We ran DFT (r2SCAN) on NaGd(SO4)2·H2O (space group P3_221) and found that its Gd 5d electron count per atom (filled states) is 1.1, its occupied Gd 5d band centre relative to the VBM is -3.79 eV, its Gd 4f electron count per atom (filled states) is 7.0, its occupied Gd 4f band centre relative to the VBM is -2.42 eV, its H 1s electron count per atom (filled states) is 0.3 and its occupied H 1s band centre relative to the VBM is -6.58 eV. We ran DFT (r2SCAN) on Sr2MgF6 (space group I4/mmm) and found that its F 2p electron count per atom (filled states) is 5.8 and its occupied F 2p band centre relative to the VBM is -1.22 eV. We ran r²SCAN+rVV10 on BaAg6Bi2 (space group P4/mmm) and found that its Bi 6p electron count per atom (filled states) is 4.1 and its occupied Bi 6p band center relative to the Fermi level is -2.51 eV. We ran r²SCAN+U on Rb3NpO4 (space group P2/c) and found that its Rb 4p electron count per atom (filled states) is 5.9, its occupied Rb 4p band centre relative to the VBM is -11.20 eV, its Np 6d electron count per atom (filled states) is 1.6, its occupied Np 6d band centre relative to the VBM is -3.44 eV, its Np 5f electron count per atom (filled states) is 3.6 and its occupied Np 5f band centre relative to the VBM is -1.55 eV.